DFT results

Compound & Space group & Case & Functional & Result \\
\hline
intermetallic YZnIn & Imma, #74 & - & r2SCAN & density of states N(E) averaged over approximately E_F ± 0.2 eV 0.708 states/eV per atom \\
NbWMo2 & Pm & +2% biaxial strain in the (001) plane & PBEsol & density of states N(E) averaged over approximately E_F ± 0.2 eV 0.438 states/eV per atom; ΔE vs. the undeformed cell 15.16 meV per atom; mean biaxial stress (tension positive) 7.806 GPa \\